1. SrNi2O4 (P21/m): r2SCAN+U magnetic moment 0.29 μB/atom
2. Sr3NiPtO6 (R-3c): r2SCAN+U magnetic moment 0.18 μB/atom
3. Y2MnFeO6 (P21/c, #14): r2SCAN+U magnetic moment 0.00 μB/atom
4. Zn4CoO5 (P3m1, #156): r2SCAN+U magnetic moment 0.00 μB/atom
5. Ba2FeUO6 (Fm-3m, #225): r2SCAN+U magnetic moment 0.60 μB/atom
6. Sr2Co(SeO3)3 (P-1): r2SCAN+U magnetic moment 0.00 μB/atom
7. BiMnO4 (I41/amd, #141): r2SCAN+U magnetic moment 0.33 μB/atom
8. Mn15O20Br6 (Fm-3m, #225): r2SCAN+U magnetic moment 0.00 μB/atom